First-principles data

Ba2CaSe3 (P-3m1) was studied in r2SCAN, where its average volume per atom equals 33.0 Å3/atom.